With DFT (r2SCAN), we obtain for NaCaAs [P4/nmm] a relative total energy ΔE of the half-Heusler structure of -28 meV/atom.
Calculations on NaCdAs [P6₃mc] with DFT (r2SCAN) yield a relative total energy ΔE of the half-Heusler structure of 6 meV/atom.